## Mg2Rh (I4/mcm)
DFT (PBEsol) results
elastic stiffness constant C33: 133.4 GPa
elastic stiffness constant C44: 32.17 GPa
isotropically averaged Drude plasma energy: 5.718 eV
free-carrier plasma energy in the ab plane: 6.169 eV
c-axis Drude plasma frequency: 4.690 eV
orientation-averaged ρλ product: 11.75 10⁻¹⁶ Ω m²

## Hf3ZrV2N6 (P-6m2)
DFT (PBEsol) results
elastic stiffness constant C33: 569.6 GPa
elastic stiffness constant C44: 107.0 GPa
VRH Poisson's ratio: 0.282
polycrystalline longitudinal elastic wave velocity v_l: 6.657 km s⁻¹
speed of sound (shear waves, polycrystal): 3.668 km s⁻¹
Debye characteristic temperature from elastic data: 556.2 K

## TiGeS2Se2 (P-3m1)
r2SCAN+rVV10 results
elastic stiffness constant C33: 37.24 GPa
elastic stiffness constant C44: 8.92 GPa
VRH Poisson's ratio: 0.251

## HfRe3S6Te2 (P3m1)
rVV10 results
elastic stiffness constant C33: 56.89 GPa
elastic stiffness constant C44: 11.01 GPa
VRH Poisson's ratio: 0.366

## SrPdRhGe2 (I-4m2)
DFT (PBEsol) results
elastic stiffness constant C33: 122.9 GPa
elastic stiffness constant C44: 56.39 GPa
isotropically averaged Drude plasma energy: 4.207 eV
free-carrier plasma energy in the ab plane: 4.198 eV
c-axis Drude plasma frequency: 4.226 eV
orientation-averaged ρλ product: 13.27 10⁻¹⁶ Ω m²

## RuRh3Al4 (P4/mmm)
DFT (PBEsol) results
elastic stiffness constant C33: 375.2 GPa
elastic stiffness constant C44: 120.6 GPa
VRH Poisson's ratio: 0.263
polycrystalline longitudinal elastic wave velocity v_l: 6.769 km s⁻¹
speed of sound (shear waves, polycrystal): 3.838 km s⁻¹
Debye characteristic temperature from elastic data: 538.7 K

## RbNa2CuO2 (I4mm)
DFT (PBEsol) results
elastic stiffness constant C33: 35.37 GPa
elastic stiffness constant C44: 0.77 GPa
VRH Poisson's ratio: 0.411

## CaInN (P4/nmm)
DFT (PBEsol) results
elastic stiffness constant C33: 174.4 GPa
elastic stiffness constant C44: 56.36 GPa
VRH Poisson's ratio: 0.259
polycrystalline longitudinal elastic wave velocity v_l: 5.078 km s⁻¹
speed of sound (shear waves, polycrystal): 2.894 km s⁻¹
Debye characteristic temperature from elastic data: 366.5 K

## CaRhGa (P4/nmm)
DFT (PBEsol) results
elastic stiffness constant C33: 75.91 GPa
elastic stiffness constant C44: 27.02 GPa
VRH Poisson's ratio: 0.252
polycrystalline longitudinal elastic wave velocity v_l: 4.234 km s⁻¹
speed of sound (shear waves, polycrystal): 2.438 km s⁻¹
Debye characteristic temperature from elastic data: 294.1 K

## Sc2InN3 (P-3m1)
r2SCAN meta-GGA results
elastic stiffness constant C33: 401.3 GPa
elastic stiffness constant C44: 107.2 GPa
VRH Poisson's ratio: 0.237
polycrystalline longitudinal elastic wave velocity v_l: 8.094 km s⁻¹
speed of sound (shear waves, polycrystal): 4.749 km s⁻¹
Debye characteristic temperature from elastic data: 687.1 K

## Hf2TiSe4Te2 (P3m1)
rVV10 results
elastic stiffness constant C33: 42.88 GPa
elastic stiffness constant C44: 11.16 GPa
VRH Poisson's ratio: 0.243

## ordered ScTe0.5S0.5 (R3m)
DFT (PBEsol) results
elastic stiffness constant C33: 170.1 GPa
elastic stiffness constant C44: 71.50 GPa
VRH Poisson's ratio: 0.235
polycrystalline longitudinal elastic wave velocity v_l: 5.710 km s⁻¹
speed of sound (shear waves, polycrystal): 3.361 km s⁻¹
Debye characteristic temperature from elastic data: 406.7 K